Computed values

Formula; System; Theory; Remark; Change in ionisation energy from the bare film (from the bulk band edge, mean of both faces) [eV]
free-standing (112) slab of tetragonal (P42/nmc) HfO2 with 8 cation layers; indexed with a = 3.6 Å, b = 3.6 Å, c = 5.2 Å, coverage of 1 NH3 per 36 Å² on each surface; one-shot HSE06 on r²SCAN+rVV10 orbitals and geometries; "not checked against measurements; it may have no barrier to the lower form; sensitive to the arrangement of H; only metastable"; 1.17
a free-standing (100) film of 6 cation layers cut from antipolar orthorhombic (Pbca) ZrO2; indexed on a 10.1 × 5.3 × 5.1 Å cell, with 2 × (O replaced by NH) on each face per 27 Å² cell; one-shot HSE06 on r²SCAN+rVV10 orbitals and geometries; "not checked against measurements; sensitive to the arrangement of H"; -1.47
unsupported (-101) nanosheet comprising 8 cationic layers of m-Hf0.5Zr0.5O2 (P21/c); interleaved Hf and Zr planes, top and bottom surfaces each with 3 HCl adsorbed per 35 Å² cell; one-shot HSE06 on r²SCAN+rVV10 orbitals and geometries; "not checked against measurements; sensitive to the arrangement of H"; 1.74